Mn at the Σ7 symmetric tilt GB with (321) boundary plane and [-111] rotation axis in fcc Ir, solute at the most compressed Ir site of the GB, 1 atom per 0.83 nm² by r2SCAN (remark: this method missed its lab check) => segregation energy from substitutional solution in bulk iridium (negative when the solute is bound) 0.06 eV
Ni at the coincidence interface of Ir(111) with Ti-terminated TiN(111), substituting for Ir 1.2 Å from the interface plane, one solute atom per 1.02 nm², matched at 16:13 surface cells, rotated by 13.9°, TiN strained by 0.8% and 0.8% by r2SCAN (remark: not checked against measurements; an idealized interface, with no sites tried inside the TiN) => segregation energy from substitutional solution in bulk iridium (negative when the solute is bound) -0.21 eV